Calculated properties

According to MS2, BaFe2PSb [I4mm] has an average DOS within approximately ±0.2 eV of the Fermi level of 0.574 states/eV per atom.

At the HSE06@PBE level, Cd4SSe2Te [Pm] (+2% biaxial strain parallel to (001), zero out-of-plane strain) shows a theoretical Eg (direct) of 0.954 eV.

According to MACE-MPA-0 (machine-learned potential), Sn3CdO4 (tin cadmium oxide) [P4mm] (remark: doubtful: it includes the strain energy of another functional's geometry) has a ΔHf of -1.3 eV per atom.

According to mBJ, ZrO2 (zirconium oxide) [P42/nmc] (remark: doubtful) has a hole effective mass (harmonic mean over directions) of 1.504 m0.

At the DFT-PBE level, Fe3Au [Pm-3m] shows an elastic stiffness coefficient c44 of 92.75 GPa, a maximum atom-resolved spin moment of 2.721 μ_B, a Poisson's ratio (Voigt–Reuss–Hill average) of 0.357, a polycrystalline P-wave velocity of 4.208 km/s, a transverse sound velocity vt of the polycrystalline aggregate of 1.985 km/s and a Debye temperature derived from elastic moduli of 278.9 K.

At the DFT-PBEsol level, Ga5AlAs6 (gallium aluminum arsenide) [Cm] shows an electron effective mass of 0.05 m0.

According to revPBE+D3(BJ), Cd2HgSSe2 [I-4m2] has a ΔHf of -0.5 eV per atom.

At the optB88-vdW level, a sheet of CdZnCl4 (+2% biaxial strain in its plane) shows an E_strained − E_unstrained of 4.767 meV atom⁻¹ and a mean in-plane 2D stress (positive = tensile) of 0.914 N/m.

At the HSE03 level, ZrSi2C3 [P63mc] shows a theoretical Eg (direct) of 1.158 eV.

According to DFT (LDA), Ti4TaNb2Al9 [Pmmm] (+3% biaxial strain in the (010) plane, other dimensions held) has a theoretical electronic band gap of 0.0 eV.

According to DFT-PBEsol, PbBiSbTe4 [I-4m2] (3 GPa) has a cell volume per atom of 32 Å³/atom.

At the PET-MAD-S 1.6 (machine-learned potential) level, In3Al3P2Sb4 [P3m1] shows an elastic stiffness coefficient c44 of 22.31 GPa, a Poisson's ratio (Voigt–Reuss–Hill average) of 0.289, a Vickers hardness HV from an empirical formula of 3.864 GPa, a polycrystalline P-wave velocity of 4.307 km/s, a transverse sound velocity vt of the polycrystalline aggregate of 2.344 km/s and a Debye temperature derived from elastic moduli of 253.5 K.

At the DFT-PBEsol level, HfSn3O8 (hafnium tin oxide) [Pmmm] (4.5 GPa) shows a cell volume per atom of 11 Å³/atom.

According to MACE-MPA-0 (machine-learned potential), Mn6InGaN2 (manganese indium gallium nitride) [P4/mmm] has an elastic stiffness coefficient c44 of 78.70 GPa.

At the MACE-MPA-0 (machine-learned potential) level, SnGeSi2O8 [P321] (P321 order with 100% unlike pairs) shows a Γ-point frequency of the computational cell's topmost phonon branch of 1155 cm-1 and an energy difference ΔE with respect to the P3 ordered configuration of 0.592 meV atom⁻¹.

According to HSE06@PBE, RbLiNb2O6 [R32] (on the lattice of KLiNb2O6) has a theoretical Eg (direct) of 3.730 eV.

According to DFT-PBEsol, W3MoC4 (tungsten molybdenum carbide) [Imm2] (uniaxially strained by +1.5% along [100]) has an average DOS within approximately ±0.2 eV of the Fermi level of 0.166 states/eV per atom, an E_strained − E_unstrained of 3.903 meV atom⁻¹ and an axial stress under uniaxial loading (tensile positive) of 8.860 GPa.

According to DFT-PBEsol, SnGeO4 [P21/c] (+1.6% biaxial strain parallel to (001), zero out-of-plane strain) has an E_strained − E_unstrained of 8.227 meV atom⁻¹ and an average in-plane stress (σxx + σyy)/2 (tensile > 0) of 8.031 GPa.

At the HSE06@PBE level, GeBi2Sb2Te7 [P-3m1] (remark: doubtful: the step to a band edge, which was taken from another method's bands, may not hold here) shows a theoretical electronic band gap of 0.4 eV.

At the PET-OMAD-S (machine-learned potential) level, AlInGa2Sb4 (aluminum indium gallium antimonide) [Pm] (+1.6% biaxial strain parallel to (001), zero out-of-plane strain) shows an E_strained − E_unstrained of 5.224 meV atom⁻¹ and an average in-plane stress (σxx + σyy)/2 (tensile > 0) of 1.667 GPa.

At the DFT-PBE level, TiNb3Co4 intermetallic [P4/mmm] shows a cell volume per atom of 14 Å³/atom.

At the DFT (r2SCAN) level, BeZn3Se4 [R3m] shows an electron effective mass of 0.15 m0.

At the vdW-DF-cx level, GaBNSb [P-6m2] shows a theoretical electronic band gap of 0.0 eV.

At the DFT-PBEsol level, LiAlH4 [I41/a] (+2% uniaxial strain along [001], other dimensions held) shows a theoretical electronic band gap of 3.6 eV.

At the DFT-PBE level, ZrMo3Si4 (zirconium molybdenum silicide) [Pmm2] (remark: doubtful: it includes the strain energy of another functional's geometry) shows a ΔHf of -0.3 eV per atom.

According to PBE0@PBE, cubic perovskite BaZrO3 (uniaxially strained by +1.2% along [001]) has a theoretical electronic band gap of 5.7 eV. Experiment gives unstrained BaZrO3 (cubic perovskite, Pm-3m) a band gap of 5.3 eV.

According to DFT-PBE, FeCoSi4 (iron cobalt silicide) [Cmce] has an a-axis lattice constant of 10.12 Å, a unit-cell edge length b of 7.753 Å and a c of 7.799 Å.

At the DFT (LDA) level, a two-dimensional structure of IrAsI (biaxial in-plane strain ε = -1.5%) shows an avg. NN distance rNN of 2.520 Å, a z_max − z_min of the atomic positions of 2.879 Å, a shortest center-to-vertex distance in the As coordination polyhedron of 2.379 Å and a d_max from As to its first coordination shell of 2.379 Å.

At the r2SCAN+D3(BJ) level, Li4TaBiNb2O12 [R3] (uniaxially strained by -3% along [0001]) shows a theoretical Eg (direct) of 2.742 eV.

At the PBE+D4 level, Ga3AlPAs3 [R3m] (+2% biaxial strain in the (0001) plane) shows an electron effective mass of 0.05 m0.

At the PET-OMAD-S+D3(BJ) (machine-learned potential) level, Si2N2O [Cmc21] (-3.6% biaxial strain in the (010) plane) shows a lowest Γ-point phonon frequency excluding acoustic modes (imaginary reported as negative) of 97.89 cm-1.

At the MACE-MPA-0 (machine-learned potential) level, Li2TaNbS6 (lithium tantalum niobium sulfide) [R3] shows a ΔHf of -0.9 eV per atom.